DFT results

hybrid DFT (HSE06) gives C on Ga's site with added H near the interface of Si3N4 on the polar faces of GaN (3.7 Å into the GaN from interface 1, the Ga face, (0001), of GaN against Si3N4) (remark: one site in one model; not checked against measurements) a binding energy (positive if bound) relative to a free H atom (charge 0 before and after) of 3.82 eV and a binding energy (positive if bound) relative to a free H atom (Fermi level at the CBM of GaN) of 3.82 eV.